bare (100)-oriented copper surface, ordered monolayer of the thiol C4H10S (R-SH → RS* + ½ H2, R = butyl), grafting density 3.94 molecules/nm², 1 per simulation cell by BEEF-vdW on rev-vdW-DF2 geometries (remark: not checked against measurements) => work function of the bare surface 4.73 eV